Calculated properties

Q: What does harmonic transition-state theory on RPBE//rev-vdW-DF2 give for the dissociation of adsorbed BH₂F into adsorbed BH₂ and F on Mo(111)?
A: The 200 °C forward rate constant, log10(k/s⁻¹) is 12.5, the 300 °C forward rate constant, log10(k/s⁻¹) is 12.6, the 400 °C forward rate constant, log10(k/s⁻¹) is 12.7, the common logarithm of the rate constant of the back reaction in s⁻¹ per site, at 300 °C and unit coverages is 4.5 and the common logarithm of the reaction probability per molecule striking the surface from the gas at 300 °C is 0.0.

Q: What does harmonic transition-state theory on rev-vdW-DF2 give for the reaction CH3C(CH2)C(CH3)CH2O* → dmbd* + O* on Ru(10-15) (dmbd: 2,3-dimethylbutadiene) (remark: this method missed its lab check on barriers)?
A: The 200 °C forward rate constant, log10(k/s⁻¹) is 5.3, the 300 °C forward rate constant, log10(k/s⁻¹) is 6.7, the 400 °C forward rate constant, log10(k/s⁻¹) is 7.7 and the common logarithm of the rate constant of the back reaction in s⁻¹ per site, at 300 °C and unit coverages is -5.2.

Task: estimate the harmonic transition-state theory on rev-vdW-DF2 result for the reaction Rh(acac)(CO)2* → Rh(CO)2* + acac* on Rh(111) precovered with 5.1 O per nm² (1.57 nm² cell, acac: acetylacetonate) (remark: this method missed its lab check on clean surfaces' barriers; the barrier may be too high, as the path starts above the reactants' lowest state; may be too fast, as any rise to the separated fragments isn't counted).
Answer: 200 °C forward rate constant, log10(k/s⁻¹) -0.6, 300 °C forward rate constant, log10(k/s⁻¹) 2.0, 400 °C forward rate constant, log10(k/s⁻¹) 3.8 and log₁₀ of the reaction probability per gas-surface collision at 300 °C, without blocking by the layer 0.0